* gaseous PbMe4, name: tetramethyllead: r2SCAN-D4//ωB97X-D3(BJ) (remark: not checked against measurements; the ion is at best metastable) adiabatic EA -0.10 eV, VDE (anion) 1.00 eV
* first transition state in the aqueous cleavage of the Ti-N bond of Ti(OOH)(OH)2-NHTi(OH)3 (a cluster model of titanium nitride in peroxide) by HF2⁻, 3 further explicit waters, etchant at 1 mol/L, a path on which the metal first binds the new group; at this point: Ti-F forms and H transfer: ωB97M-V/SMD//B3LYP-D4 Ti-N Wiberg bond order (bond to the leaving group) 0.55, IAO atomic charge at the Ti centre 1.48 e, IAO partial charge of the leaving nitrogen atom -0.95 e, Wiberg bond index (WBI) for the incipient Ti–F bond 0.05
* hafnon (HfSiO4), Al_i migration, path: the lowest for long-range travel along one line, charge +3: r2SCAN (remark: not checked against measurements) lowest eigenvalue of the saddle-point elastic dipole tensor relative to the orientation-averaged ground state (positive for lattice expansion) 0.9 eV, intermediate principal component of the activation elastic dipole, saddle point minus orientation-averaged ground state (positive if it expands the crystal) 4.3 eV, ΔP_max, largest principal elastic dipole of the transition state after subtracting the orientation-averaged ground-state dipole (positive for dilatation of the crystal) 4.6 eV
* tetragonal (P42/nmc) ZrO2:Y with Y at a cation-site fraction of 6.25% and compensating V_O at an O-site fraction of 1.56%, zero external stress, random alloy modelled by one Zr30Y2O63 SQS: r2SCAN+rVV10 V per cation 33.69 Å^3
* gaseous PF4, name: phosphorus tetrafluoride: ωB97M-V without VV10//ωB97X-D3(BJ) (remark: not checked against measurements) mean electronic polarisability at zero frequency 4.18 Å^3
* a-InGaZnO4 (cooling rate 270 K/ps), Zn atom (bonded to 5 O at 1.92 to 2.30 Å), sample 4, generated by quenching, no defect introduced: LAK on r2SCAN geometries (remark: such values missed their lab check; a learned potential made the glass) electric quadrupole interaction constant C_Q(⁶⁷Zn) -31.6 MHz
* a shorted capacitor of wurtzite GaN (0001) between O-ended RuO2(101) electrodes, 8 cation planes thick, rutile RuO2 strained to fit the film, single domain: HSE06 band edges on the r2SCAN+rVV10 line-up (remark: this method missed its lab check; the electrode is strained by up to 5.2%; an electrode reconstructed; an interface reacted; in GaN, electron barriers came out too high and hole barriers too low) n-type SBH (polarization away from the interface) 2.06 eV, n-type Schottky barrier with polarisation pointing towards the interface 1.26 eV, hole barrier height for polarization directed away from the interface 1.22 eV, hole barrier height for polarization directed toward the interface 2.02 eV
* bare Ru(0001), surface Ru atom (bonded to H and 9 Ru; level with the adsorbate-free surface's top heavy atom) beside reacted Ta(NMe2)5 (split into C8H24N4Ta (on Ru) and C2H6N (on Ru)), coverage 0.99 per nm²: RPBE ΔSCF on r2SCAN+rVV10 geometries (remark: its lab check passed, but had no case like this; other products may be lower) Ru 3d5/2 binding energy (referenced to the Fermi level, calibrated to one measured line) 279.69 eV, Ru 3d5/2 chemical shift referenced to the substrate's own Ru 3d5/2 line -0.30 eV
* 6-cation-layer free-standing (10-10) slab of hexagonal wurtzite GaN (P63mc), equilibrium in-plane lattice, per-area values based on the as-cut area, adsorbate-free: r2SCAN+rVV10 (remark: not checked against measurements; the k-mesh can miss a band edge) E_vac − E_VBM averaged over both surfaces 5.94 eV, mean electron affinity of the two faces 3.96 eV, calculated band gap (counting any surface states) 1.98 eV
* the gas-phase reaction HfF2Cl2 → HfF2Cl + Cl: ωB97M-V//PBE0-D3(BJ) (remark: not checked against measurements) BDE at 298 K 509.6 kJ/mol, Gibbs free energy change of the reaction at 298 K and 1 bar 468 kJ/mol, Gibbs free energy change of the reaction at 500 K and 1 bar 441 kJ/mol, Gibbs free energy change of the reaction at 700 K and 1 bar 413 kJ/mol
* monoclinic HfO2 (P21/c), Mo_i, charge +2, spin 1, about Ci symmetry, nucleus: O with 4 Hf at 2.16 to 2.30 Å, 3.12 Å from the atom with the most spin, mean of 2 alike: HSE06 (remark: the ground state is unsure) local p-channel spin population (PAW-sphere projection) 0.012 electrons
* amorphous In-Ga-Zn-O (In:Ga:Zn = 4:2:3), O atom (bonded to 2 In and 1 Ga; 3.35 Å from the defect) at interstitial H (charge -1; as H on metal; nearest metals Ga at 1.6 Å, Zn at 2.0 Å, In at 2.7 Å, Zn at 3.0 Å and Zn at 3.3 Å): LAK on r2SCAN geometries (remark: such values missed their lab check; a learned potential made the glass; usually not the lowest form at this charge) NQCC C_Q for ¹⁷O 4.51 MHz
* zinc-blende GeSi, Li_Si, each chemical potential set to the energy per atom of the pure element: HSE06 (remark: not checked against measurements) formation energy E_f of the defect with charge -3 for a Fermi level at the top of the valence band 4.59 eV
* gas-phase reaction WF6 + cyclo[NHSiH2NHSiH2] → W(cyclo[NSiH2NHSiH2])F5 + HF, second reactant: a molecular model of a silazane ring of two Si; surface modeled: silicon nitride: PW6B95-D3(BJ)//ωB97X-D3(BJ) (remark: not checked against measurements; a structure keeps a stray imaginary mode) activation enthalpy at 298 K relative to the separated reactants on the singlet surface 79.5 kJ/mol
* gaseous Sn(O)H, name: hydridooxotin: ωB97M-V//ωB97X-D3(BJ) energy change on structural relaxation of the anion after vertical electron attachment -0.14 eV
* Cu(100) with Zr in a quarter of its top layer: r2SCAN+rVV10 (remark: the added element's arrangement is assumed) E_vac − EF 3.65 eV
* hydroxylated α-Al2O3(0001) (15.3 bridging OH/nm²), band of the O-H stretch of weakly hydrogen-bonded OH bonded to two Al (one mode per cell) at the reacting site before the step O-HfCl3* + H2O → O-HfCl2(OH)* + HCl (earlier: HfCl4 binds at O-H and loses Cl as HCl), cell covering 1.4 square nanometres: PBEsol (remark: not checked against measurements) out-of-plane IR intensity per cell 84 km/mol
* CH3NH(ads) → CH3N(ads) + H(ads) on NiSi(111) with mixed Ni/Si termination: harmonic transition-state theory on rev-vdW-DF2 (remark: this method missed its lab check on barriers) log10(k1/s⁻¹), forward step, T = 200 °C 5.8, log10(k1/s⁻¹), forward step, T = 300 °C 6.8, log10(k1/s⁻¹), forward step, T = 400 °C 7.6, log10(k_rev/s⁻¹) at 300 °C, per site at unit coverages 4.3
* gas-phase electron–SiO2 collision process yielding the SiO⁺ fragment ion, a neutral O atom and 2 free electrons: B2GP-PLYP-D3(BJ)//ωB97X-D3(BJ) (remark: not checked against measurements) 0 K thermochemical threshold energy 15.98 eV
* freestanding Hf0.5Zr0.5O2 membrane with (011) faces and 8 cation layers, derived from the polar oIII polymorph (Pca2_1), polar axis c, Hf and Zr in alternate planes, at +1.5% biaxial strain, with 1 × (OH⁻ added on the positive face and H⁺ added on the negative face) per 39 Å² cell: LDA on r2SCAN+rVV10 geometries (remark: not checked against measurements) surface energy (mean of both faces, relative to the equally strained crystal and free H2O at 0 K) 1.28 J m-2, energy relative to the bulk monoclinic (P21/c) phase without strain and free H2O at 0 K 466.9 meV per cation, energy of the equally strained parent crystal relative to the unstrained bulk monoclinic (P21/c) phase 80.7 meV per cation
* SiO2 film on a relaxed Si0.75Ge0.25(001) substrate, Si atom (bonded to 4 Si at 2.27 to 2.37 Å; 2.2 Å into the Si0.75Ge0.25 from the interface) in a stack: HSE06 (remark: one small model of the interface; the alloy is an ordered stand-in) q_IAO(Si) in the ground state -0.17 e
* Ge–Ge bond cleavage in the SiGe cluster model Ge(SiH3)2(OH)-GeH3 by F⁻ in aqueous solution, direct mechanism with no adduct intermediate, 3 additional explicit waters, etchant concentration 1 mol/L: r2SCAN-D4/SMD//B3LYP-D4 (remark: this method missed its lab check; no saddle was found, so a constrained structure stands in for it) ΔG‡ of the first step (concerted Ge–F formation and Ge–Ge cleavage) measured from the separated reactants at 25 °C 119.8 kJ/mol
* reaction 2 TaI5(g) + 11 Al(CH3)3(g) → Ta2Al(s) + 10 Al(CH3)2I(g) + 13 CH3(g): ωB97M(2) with measured sublimation enthalpies and rev-vdW-DF2's formation energy of the solid (remark: the same calculation in ωB97M-V missed its lab check) ΔH_rxn(298 K) 17.58 eV
* 1T-HfS2 (P-3m1), Sn_S: HSE06 (remark: a charge may not be stable) (0/−) CTL above the VBM 1.77 eV, (0/−) CTL below the CBM 0.06 eV